Computed values

compound; space group; system; theory; remark; surface energy [J/m2]
FeTa₅; P4/mmm; (110)-oriented surface, 9.0-Å-thick slab; BEEF-vdW; doubtful: it includes the strain energy of another functional's geometry; 2.61